{"formula": "fluorinated m-HfO2(-111) slab with F coverage of 18.3 nm⁻²", "case": "recoil ejection of HfF from the surface, kick 25° from the outward normal at a random open azimuth to the group HfF as a whole, which has 3 Hf-O and 4 Hf-F bonds to the surface and whose Hf lies 1.78 Å below the highest atom, 1.31 nm² cell at 0 K", "xc": "PBEsol on r²SCAN geometries", "remark": "not checked against measurements", "rigid separation energy of neutral HfF from the surface (no atoms relaxed) [eV]": 19.78}
{"formula": "GaAs(110) with coadsorbed OH and H, one on each first-layer Ga and As atom, respectively", "case": "C atom (in C2H5Zn; bonded to 2 H, C and Zn) of the adsorbed product of the step O-H* + ZnEt2 → O-ZnEt* + C2H6, adsorbate coverage of 0.74 per nm²", "xc": "r²SCAN+rVV10", "remark": "the surface is metastable, as it has a lower form; the product may have lower forms", "bonded C–H distance [Å]": 1.09, "C–C bond length [Å]": 1.53, "bonded C–Zn distance [Å]": 1.94, "height relative to the topmost heavy atom of the surface before adsorption [Å]": 2.4}
{"formula": "CH3N(ads) → CH2N(ads) + H(ads) on NiSi(010) (Ni/Si termination, b < a < c)", "xc": "harmonic transition-state theory on RPBE//rev-vdW-DF2", "remark": "the barrier may be too low, as DFT didn't follow the whole path", "log10 of the forward rate constant in s⁻¹ at 200 °C": -0.7, "log10 of the forward rate constant in s⁻¹ at 300 °C": 1.6, "log10 of the forward rate constant in s⁻¹ at 400 °C": 3.2, "lg(k_rev/s⁻¹) at 300 °C, site-normalised, unit coverages": 6.6}
{"formula": "clean Mo(110) surface", "case": "band of the antisymmetric Mo-O stretch of O bonded to C and three Mo (one mode per cell) at the reacting site before the step OMe* → H2C=O* + H* (earlier: OMe is adsorbed alone), 1.1 nm² surface cell", "xc": "r²SCAN+rVV10", "average bond length for the stretching mode [Å]": 2.211, "interatomic force constant along the bond axis, from the Cartesian Hessian [eV/Å²]": 4.2, "share of the assigned vibration in the band [%]": 70}